First-principles data

MACE-MPA-0 (machine-learned potential) gives Sc2SiGe (Pm, #6) an enthalpy of mixing ΔH_mix from the Cmcm end members ScSi and ScGe of 8.993 meV atom⁻¹.